crystal	functional	calculated band gap [eV]
rhombohedral perovskite BiAlO3	PBEsol	2.79